reaction Al(Me-amd)I* → Al(Me-amd)* + I* on Al-terminated NiAl(100), Me-amd: N,N'-dimethylacetamidinate by harmonic transition-state theory on RPBE//rev-vdW-DF2 → log10(k_f/s⁻¹) at 200 °C 5.2, log10(k_f/s⁻¹) at 300 °C 6.5, log10(k_f/s⁻¹) at 400 °C 7.4, log10 of the reverse rate coefficient in s⁻¹ per surface site at 300 °C, for unit coverages of the reacting species 6.3
MgZn3Se4 (space group P-43m), Pd on Zn's site, an ordered alloy, in the growth that favours it most, with chemical potentials relative to the elements of -0.17 eV for Pd and -1.09 eV for Zn by r2SCAN with HSE06 band edges (remark: not converged with the cell's size; not checked against measurements) → E_form at the VBM (q = +2) 1.29 eV
a-SiO2 with 4.1 surface OH sites per nm², band of the Si-O stretch of OH bonded to Si (mixed with the motion of the slab's own bonds; the lower in wavenumber of 2 such; one mode per cell) at the reacting site before the step O-H* + O-MoOCl3* → (O)2MoOCl2* + HCl (earlier: MoOCl4 binds at O-H and loses Cl as HCl), 1.5 nm² per periodic cell by GGA-PBEsol (remark: one small patch, and a learned potential made the glass) → average length of the stretching bonds 1.631 Å
Ge(100)-(2×1):F with one F on each dimer atom, etch step (*Ge)GeF3 + Br(g) → *Ge• + GeBrF3(g) (Br• breaking the last Ge-Ge back bond; once the site has reacted with 2 F2), 1.28 nm² slab cell by RPBE//r2SCAN+rVV10 (remark: not checked against measurements; other bonds change too; without the halogen atom's spin-orbit coupling) → reaction energy from the separated reactants to the separated products -2.12 eV, energy of the adsorbed product state with respect to the separated reactants -1.68 eV
SiO2 on strained Si0.75Ge0.25(001) lattice-matched in plane to Si, O atom (bonded to 2 Si at 1.62 Å with an angle of 148°; 2.4 Å from the defect's centre; 5.5 Å into the amorphous SiO2 from the other interface) at an O vacancy (charge 0; 4.5 Å into the amorphous SiO2 from the interface) in a stack by HSE06 ΔSCF (remark: atoms' shifts narrowly missed their lab check; one small model of the interface; the alloy is an ordered stand-in) → O 1s binding energy shift with respect to the same atom without the defect -0.11 eV
interstitial Cl in an amorphous HfO2/amorphous SiO2 stack between TiN(001) electrodes with 1.7 extra O per nm², 2.3 Å from the electrode's outer plane at interface 1 (with the amorphous HfO2), 8.6×10¹³ per cm² by GGA-PBEsol (remark: one site in one model; the defect moves or rebonds away from this site; includes a wider rearrangement of the stack; not checked against measurements) → E_f at the electrode's E_F (Cl2 molecule reference) -2.13 eV
ZrF4 (bulk) (space group C2/c), etch reaction ZrF4(s) + en(g) → ZrF4(en)(g) (en = ethylenediamine) by HSE06-D3(BJ)//r2SCAN+rVV10 (remark: only r2SCAN+rVV10 has a lab check's verdict) → overall reaction energy, normalised to the number of atoms removed 0.52 eV
substrate-free graphene, one impact of a neutral 5 eV Cl atom, incident along the normal, aimed at a point 0.1 Å from the highest C atom, on a line that passes 0.10 Å from C at the top and 1.36 Å from C at the top, slab at 0 K, depths below the host's highest atom, negative above it by r2SCAN molecular dynamics (remark: one trajectory, not a mean) → projectile depth at 1.3 fs -3.43 Å, projectile depth at 12.2 fs -2.79 Å, projectile depth at 23.1 fs -2.18 Å, projectile depth at 36.7 fs -1.56 Å, projectile depth at 38.6 fs -1.52 Å, projectile depth at 78.2 fs -2.06 Å
bilayer of a-HfO2 on top of a-In2O3, O atom (bonded to 1 Al at 1.84 Å, 1 In at 2.11 Å and 1 Hf at 2.14 Å; bonded to the added Al; 1.4 Å into the amorphous In2O3 from the interface) at Al on In's site with added H (charge +1; 3.5 Å into the amorphous In2O3 from the interface) in a stack by r2SCAN ΔSCF on HSE06 geometries (remark: atoms' shifts narrowly missed their lab check; one small model of the interface; includes a wider rearrangement of the stack) → O 1s XPS peak shift toward higher binding energy from the average position inside the amorphous In2O3 before the defect is introduced 0.48 eV
a free-standing (101) film of 8 cation layers cut from polar orthorhombic (Pca21) ZrO2, polar axis c, with 3 × (O replaced by NH) on each face per 37 Å² cell by r2SCAN+rVV10 (remark: not checked against measurements; includes the effect of the field from its faces' net charge; it may have no barrier to the lower form; only metastable) → half the slab's total excess 2D stress along the 5.06 Å lattice vector (tensile positive) -3.62 N/m, surface excess stress per side of the slab, at right angles to the 5.06 Å cell axis (negative if compressive) 2.77 N/m, excess shear stress abs(σ_12) per slab surface (axis 1 along the 5.06 Å lattice vector) 0.50 N/m
a-GaZnO (Ga:Zn = 2:1), O atom (bonded to 2 Ga and 1 Zn; 3.90 Å from the defect) at interstitial H (charge -1; as a hydroxyl; nearest metals Ga at 2.4 Å, Zn at 2.4 Å, Zn at 2.5 Å, Ga at 3.0 Å and Ga at 3.4 Å) by HSE06 on r2SCAN geometries (remark: such values missed their lab check; a learned potential made the glass; metals trap two of the electrons; includes a lasting rearrangement of the glass) → C_Q (e²qQ/h) of ¹⁷O 6.22 MHz
interstitial H near the interface of Al2O3 on In-terminated InAs(001), 2.1 Å into the InAs from interface 2, the lower cation-terminated (001) face of InAs against Al2O3, bonded to 1 As at charge +1, bonded to 1 In at charge -1, Fermi level at the VBM of InAs, against H2 molecules by HSE (remark: one site in one model; includes a wider rearrangement of the stack; a charge may be bound only by the small cell; not checked against measurements) → E_form(q = 0) 0.84 eV